Calculated properties

## VCrGeC (P63mc)
GGA-PBE results
crystal density: 6.74 g/cm3
formation energy ΔEcp relative to the most competing phases: 16 meV/atom
cohesive energy: 5.56 eV/atom
DOS(EF): 0.98 per eV per atom

## rubidium beryllium oxide (Rb₂Be₂O₃) (Pnma)
r2SCAN+rVV10 results
crystal density: 3.67 g/cm3
formation energy ΔEcp relative to the most competing phases: 5 meV/atom
cohesive energy: 4.88 eV/atom

## Mn2TaO6 (P42/mnm)
GGA-PBE results
crystal density: 6.83 g/cm3
formation energy ΔEcp relative to the most competing phases: 8 meV/atom
cohesive energy: 5.97 eV/atom
DOS(EF): 0.17 per eV per atom

## potassium scandium fluoride (KScF₄) (Cmcm)
r²SCAN results
crystal density: 2.63 g/cm3
formation energy ΔEcp relative to the most competing phases: 4 meV/atom
cohesive energy: 5.29 eV/atom

## AgSbTeSe (R3m)
HSE06+D3 results
crystal density: 7.41 g/cm3

## calcium scandium nickel silicide (CaScNi₃Si₄) (Cmcm)
r²SCAN results
crystal density: 4.63 g/cm3
formation energy ΔEcp relative to the most competing phases: 12 meV/atom
cohesive energy: 5.01 eV/atom
DOS(EF): 0.37 per eV per atom

## rubidium sulfide (Rb₂S₃) (Cmc2₁)
r2SCAN+rVV10 results
crystal density: 3.01 g/cm3
formation energy ΔEcp relative to the most competing phases: -43 meV/atom
cohesive energy: 3.15 eV/atom
experimental value: density 2.68 g/cm³

## CsMnVO4 (R-3m)
r2SCAN+U results
crystal density: 3.64 g/cm3
formation energy ΔEcp relative to the most competing phases: -25 meV/atom

## orthorhombic perovskite MnLaO₃
r²SCAN results
crystal density: 6.68 g/cm3
formation energy ΔEcp relative to the most competing phases: -31 meV/atom
cohesive energy: 6.15 eV/atom
DOS(EF): 0.10 per eV per atom
experimental value: density 6600 kg/m³ (298 K, from lattice constants), cohesive energy 6.084 eV per atom (perovskite)

## Rb₃Ba intermetallic (R-3m)
r²SCAN results
crystal density: 1.92 g/cm3
formation energy ΔEcp relative to the most competing phases: 74 meV/atom
cohesive energy: 1.00 eV/atom
DOS(EF): 1.12 per eV per atom

## Ra2PbO4 (C2/m)
r²SCAN results
crystal density: 8.20 g/cm3
formation energy ΔEcp relative to the most competing phases: 90 meV/atom
cohesive energy: 4.48 eV/atom

## Sc₂RhAl₃ intermetallic (R-3m)
r²SCAN results
crystal density: 4.43 g/cm3
formation energy ΔEcp relative to the most competing phases: 29 meV/atom
cohesive energy: 4.83 eV/atom
DOS(EF): 0.59 per eV per atom

## Zr₅Hf₃Si₈O₃₂ (C222)
r²SCAN results
crystal density: 5.49 g/cm3
formation energy ΔEcp relative to the most competing phases: 0 meV/atom
cohesive energy: 7.09 eV/atom

## thallium barium cobalt oxide (TlBa₂CoO₅) (P4/mmm)
r²SCAN results
crystal density: 7.45 g/cm3
formation energy ΔEcp relative to the most competing phases: 117 meV/atom
cohesive energy: 4.62 eV/atom

## C3S2Cl4 (Cmme)
r2SCAN+D4 results
crystal density: 2.08 g/cm3
formation energy ΔEcp relative to the most competing phases: 158 meV/atom

## PmHO (R-3m)
r²SCAN results
crystal density: 6.33 g/cm3
formation energy ΔEcp relative to the most competing phases: -36 meV/atom

## iron antimonide (Fe₃Sb) (Pm-3m)
r²SCAN results
crystal density: 8.40 g/cm3
cohesive energy: 4.04 eV/atom
DOS(EF): 0.48 per eV per atom

## lithium gold fluoride (Li₂AuF₅) (P-1)
r²SCAN results
crystal density: 4.88 g/cm3
formation energy ΔEcp relative to the most competing phases: 76 meV/atom
cohesive energy: 3.53 eV/atom

## bismuth aluminum fluoride (BiAlF₆) (R-3)
r²SCAN results
crystal density: 5.25 g/cm3
formation energy ΔEcp relative to the most competing phases: 52 meV/atom
cohesive energy: 4.58 eV/atom

## lanthanum scandium oxide (LaSc₃O₆) (P6₃/m)
GGA-PBE results
crystal density: 4.44 g/cm3
cohesive energy: 6.99 eV/atom

## potassium cobalt iron oxide (K₅Co₂Fe₃O₁₀) (I-4)
r2SCAN+U results
crystal density: 3.47 g/cm3
formation energy ΔEcp relative to the most competing phases: 9 meV/atom

## DyPtSn (P-62m)
r²SCAN results
crystal density: 12.25 g/cm3
formation energy ΔEcp relative to the most competing phases: -153 meV/atom
DOS(EF): 0.28 per eV per atom

## Fe(HF2)F2 (Cc)
r2SCAN+U results
crystal density: 3.38 g/cm3

## ScPtCu intermetallic (Pnma)
r²SCAN results
crystal density: 10.18 g/cm3
formation energy ΔEcp relative to the most competing phases: 51 meV/atom
cohesive energy: 5.36 eV/atom
DOS(EF): 0.46 per eV per atom